Calculated properties

Task: estimate the r²SCAN+rVV10 result for a gain peak (mostly the scissor of NH2 bonded to Si) in the infrared difference spectrum (after less before, reacting groups only, field normal to the surface, 20 cm-1 line width) of the step NH3(g) → NH2* + H* (at the two atoms of one dimer (bare Si and bare Si)) on bare Si(001)-2×1 (cell area 2.4 nm²) (remark: the product may have lower forms).
Answer: harmonic frequency 1554 cm-1

Task: estimate the HSE06 at r²SCAN's lattice result for a Mg_Si-C_Si pair in low quartz (silicon dioxide) (charge -1, C1 symmetry, local vibrational mode: the 2nd highest of 2) (remark: its lab check passed, but had no case like this).
Answer: harmonic vibrational frequency 1392 cm-1

Task: estimate the ωB97X-D3(BJ) result for gaseous Fe(NO)⁻ (triplet, anion of: nitrosyliron).
Answer: ω_1 (harmonic, 4 modes in ascending order) 108 cm-1, ω_2 (harmonic, 4 modes in ascending order) 111 cm-1, ω_3 (harmonic, 4 modes in ascending order) 391 cm-1 and ω_4 (harmonic, 4 modes in ascending order) 1721 cm-1

Task: estimate the PBEsol result for the band of the antisymmetric C-H stretch of CH3 bonded to C (4 modes per cell) at the reacting site after the step O-H* + Hf(MeCp)2Me(OMe) → O-Hf(MeCp)2(OMe)* + CH4 on hydroxylated α-Al2O3(0001), with 15.3 bridging OH per nm² (1.4 nm² cell) (remark: such values missed their lab check in r2SCAN+rVV10; the product may have lower forms).
Answer: mean harmonic wavenumber weighted by IR intensity 2998 cm-1

Task: estimate the r2SCAN result for P_Ga in wurtzite gallium(III) nitride (space group P63mc) (charge +2, C3v symmetry, local vibrational mode: the 2nd highest of 5, mainly a stretch of N-P, degenerate).
Answer: harmonic vibrational frequency 794 cm-1 and harmonic LVM frequency for ¹⁵N instead of ¹⁴N at one nitrogen located 1.70 Å from the defect phosphorus 779 cm-1

Task: estimate the HSE06 at r²SCAN's lattice result for a Mg_Zr-C_O pair in monoclinic zirconium oxide (charge +2, at a 3-fold site of O, C1 symmetry, local vibrational mode: the 3rd highest of 3) (remark: its lab check passed, but had no case like this; may lie within the host's longitudinal optical band).
Answer: harmonic vibrational frequency 845 cm-1

Task: estimate the PBEsol at r²SCAN's lattice result for a H_i-S_C pair in 4H-carborundum (4H polytype, charge +1, Cs symmetry, local vibrational mode: the 3rd highest of 3).
Answer: harmonic vibrational frequency 1254 cm-1

Task: estimate the PBEsol result for the band of the skeletal bend at Mo bonded to five C and O (mixed with the skeletal bend at C bonded to Mo and O; skeletal bend at O bonded to C and Hf; the 2nd highest in wavenumber of 3 such; 2 modes per cell) at the reacting site after the step Mo(CO)6 → Mo(CO)5* + CO on hydroxylated monoclinic HfO2(-111), with 2.3 terminal OH and 2.3 bridging OH per nm² (1.3 nm² cell) (remark: such values missed their lab check in r2SCAN+rVV10; the product may have lower forms).
Answer: mean harmonic wavenumber weighted by IR intensity 601 cm-1

Q: What does PBEsol give for the band of the C-H stretch of CH bonded to two C and Hf (8 modes per cell) at the reacting site after the step N-H* + Hf(MeCp)2Me(OMe) → N-Hf(MeCp)2(OMe)* + CH4 on (0001) face of beta-Si3N4 carrying 6.0 NH2 sites and 6.0 NH sites per nm² (cell area 1.5 nm²) (remark: such values missed their lab check in r2SCAN+rVV10; the product may have lower forms)?
A: The mean harmonic wavenumber weighted by IR intensity is 3144 cm-1.

Q: What does ωB97X-D3(BJ) give for gaseous PHF⁻ (singlet, anion of: fluorohydridophosphorus)?
A: The ω_1 (harmonic, 3 modes in ascending order) is 645 cm-1, the ω_2 (harmonic, 3 modes in ascending order) is 914 cm-1 and the ω_3 (harmonic, 3 modes in ascending order) is 2287 cm-1.

Task: estimate the rev-vdW-DF2 result for the band of the rock of CH3 bonded to C (mixed with the rock of CH3 bonded to N; the highest in wavenumber of 3 such; 4 modes per cell) at the reacting site after the step O-H* + Hf(NEtMe)4 → O-Hf(NEtMe)3* + HNEtMe on (2×1)-reconstructed Ge(100) surface with each dimer capped by one OH and one H and all OH on the same side of the row (cell area 1.3 nm²) (remark: the product may have lower forms).
Answer: mean harmonic wavenumber weighted by IR intensity 1049 cm-1

Q: What does PBEsol give for the band of the Al-N stretch of NH2 bonded to Al (mixed with the motion of the slab's own bonds; one mode per cell) at the reacting site after the step N-H* + MoO2Cl2 → N-MoO2Cl* + HCl on AlN(10-10) with 1 ML NH2 atop surface Al and 1 ML H atop surface N (one per site) (cell area 0.9 nm²) (remark: the product may have lower forms)?
A: The harmonic frequency is 713 cm-1.

Q: What does ωB97X-D3(BJ) give for gaseous ZrHF2⁺ (singlet, cation of: difluorohydridozirconium)?
A: The ω_1 (harmonic, 6 modes in ascending order) is 170 cm-1, the ω_2 (harmonic, 6 modes in ascending order) is 366 cm-1, the ω_3 (harmonic, 6 modes in ascending order) is 532 cm-1, the ω_4 (harmonic, 6 modes in ascending order) is 772 cm-1, the ω_5 (harmonic, 6 modes in ascending order) is 776 cm-1 and the ω_6 (harmonic, 6 modes in ascending order) is 1886 cm-1.

Task: estimate the PBEsol at r²SCAN's lattice result for a C_O-Be_Ga pair in beta-gallia (charge +3, at a 6-fold site of Ga and a 4-fold site of O, C1 but nearly Cs symmetry, local vibrational mode: the 2nd highest of 3) (remark: its lab check passed, but had no case like this).
Answer: harmonic vibrational frequency 1244 cm-1

Q: What does RPBE at r²SCAN's lattice give for interstitial H next to interstitial H in HfZrO4 (space group Pc) (polar orthorhombic phase, Hf and Zr in alternate (001) planes, charge 0, C1 symmetry, local vibrational mode: the highest of 4, mainly a stretch of H-H)?
A: The harmonic vibrational frequency is 4098 cm-1.

Task: estimate the PBEsol result for O_Se in 2H-tungsten(IV) selenide (2H polytype, at the measured lattice, charge 0, C3v symmetry, local vibrational mode: the 2nd highest of 3, 2-fold degenerate).
Answer: harmonic vibrational frequency 484 cm-1

Q: What does ωB97X-D3(BJ) give for gaseous ZrO2⁺ (doublet, cation of: zirconium dioxide)?
A: The ω_1 (harmonic, 3 modes in ascending order) is 201 cm-1, the ω_2 (harmonic, 3 modes in ascending order) is 637 cm-1 and the ω_3 (harmonic, 3 modes in ascending order) is 1041 cm-1.